DFT results

According to r2SCAN, the recoil ejection of HfF5 from the surface of fluorinated (-111) surface of monoclinic HfO$_2$ with 18.3 fluorine atoms per square nanometer (HfF$_5$ kicked as a unit along the outward surface normal, shared ligands included, bound by 3 Hf-O and 7 F-Hf bonds, Hf 1.78 Å below the topmost atom, 1.31 nm² supercell, T = 0 K) has a mean length of its Hf-O bonds to the surface before the kick of 2.10 Å, a mean length of its F-Hf bonds to the surface before the kick of 2.22 Å, a mean internal Hf-F bond length of the group before the kick of 2.20 Å, an initial net Bader charge of the group of -0.86 e, a Bader effective charge of the struck hafnium atom before momentum transfer of 2.73 e and an average QTAIM charge of the Hf atoms directly bonded to it before the impulse of 2.70 e.
According to r²SCAN+rVV10, the reaction O-Zr(NEtMe)3* + NH2 → O-Zr(NEtMe)2(NMeCHMe)* + NH3 (hydrogen abstraction by a radical; following O-H* + Zr(NEtMe)4 → O-Zr(NEtMe)3* + HNEtMe; the grafted Zr is bonded to one O and one OH of the surface) on α-cristobalite SiO$_2$(101) surface with 4.9 single silanol groups/nm² (1.63 nm² supercell) has a ZPE correction to the reaction energy from separated reactants to separated products of 0.04 eV.